Computed values

compound & symmetry & case & functional & remark & result \\
\hline
CsNa2RhCl6 & R-3 & at 8 GPa & LDA & - & volume 20.7 Å^3/atom \\
monoclinic ordered Cs$_{0.5}$Rb$_{0.5}$BiS$_2$ & No. 5 & - & optB86b-vdW & doubtful: it includes the strain energy of another functional's geometry & ΔE$_f$ -0.85 eV atom⁻¹ \\
Zn6TiO8 & Fm-3m & +1.5% uniaxial strain along [111] & r²SCAN & - & total (electronic + ionic) dielectric constant 26.8 \\
tetragonal IrIn$_6$ & No. 123 & -3% isotropic strain within the (110) plane & r²SCAN & without LO-TO splitting & highest-frequency Γ mode without LO–TO splitting 171 1/cm \\